Calculated properties

Formula, Space group, System, Theory, Result
MgZnO2, Pm, "+2% biaxial strain in the (010) plane, other dimensions held", PBE, mean distance to the nearest neighbour 2.018 Å; shortest distance from Zn to its first shell of neighbours 2.025 Å; longest distance from Zn to its first shell of neighbours 2.054 Å
ordered Cd₀.₂₅Zn₀.₇₅Te, "P3m1, #156", "+2.4% biaxial strain in the (0001) plane, other dimensions held", PBEsol, mean distance to the nearest neighbour 2.681 Å; shortest distance from Zn to its first shell of neighbours 2.653 Å; longest distance from Zn to its first shell of neighbours 2.704 Å
PtNi, "P4/nmm, #129", on the lattice of RuNi, PBE, mean distance to the nearest neighbour 2.488 Å; mean distance from the Pt site to its 12 nearest neighbours 2.672 Å
WReS₄, -, nanosheet, PBE, mean distance to the nearest neighbour 2.401 Å; height between the outermost atoms 3.262 Å; lattice constant a 3.163 Å; lattice constant b 5.551 Å; mean distance from the W site to its 6 nearest neighbours 2.428 Å